According to HSE06+D3(BJ), C6Br4O6Ru2 (C2/m, monoclinic) (remark: without LO-TO splitting) has a highest optical phonon frequency at Γ of 2237 cm^-1.
At the r2SCAN level, Sc2YLi3S3Te3 (P31m, trigonal) (under biaxial strain of -1.6% in the (10-10) plane) (remark: without LO-TO splitting) shows a highest optical phonon frequency at Γ of 412 cm^-1.
According to r2SCAN, ScY2MgN (P4/mmm, tetragonal) (remark: without LO-TO splitting) has a highest optical phonon frequency at Γ of 398 cm^-1.
At the PBEsol level, ZrZnCu2Se4 (I-42m, tetragonal) (remark: without LO-TO splitting) shows a highest optical phonon frequency at Γ of 262 cm^-1.
According to r2SCAN, HgZn2SeTe2 (Imm2) (+0.5% uniaxial strain along [010]) (remark: without LO-TO splitting) has a highest optical phonon frequency at Γ of 193 cm^-1.
According to MACE-MPA-0 (machine-learned potential), InRbSe (Cmcm, orthorhombic) (uniaxial [010] strain of +1%) (remark: without LO-TO splitting) has a highest optical phonon frequency at Γ of 162 cm^-1.
According to PET-OMAD-S (machine-learned potential), GaAl2YN4 (Pmm2, orthorhombic) (remark: without LO-TO splitting) has a highest optical phonon frequency at Γ of 696 cm^-1.
According to HSE06, AlTaCd2B8 (P6/mmm, hexagonal) (remark: without LO-TO splitting) has a highest optical phonon frequency at Γ of 944 cm^-1.
According to PBEsol, wurtzite-stannite Cu2MgSiSe4 (+6.75% shear deformation between [010] and [100]) (remark: without LO-TO splitting) has a highest optical phonon frequency at Γ of 408 cm^-1.
According to HSE06, Ag3SbO4 (P-43n, cubic) (remark: without LO-TO splitting) has a highest optical phonon frequency at Γ of 711 cm^-1.
At the PBEsol level, Zn2Ti3Si (P4/mmm, tetragonal) (remark: without LO-TO splitting) shows a highest optical phonon frequency at Γ of 370 cm^-1.
According to PBEsol, Al2NaS3I (Cm, monoclinic) ((001) in-plane biaxial strain of -2.25%, no out-of-plane cell relaxation) (remark: without LO-TO splitting) has a highest optical phonon frequency at Γ of 493 cm^-1.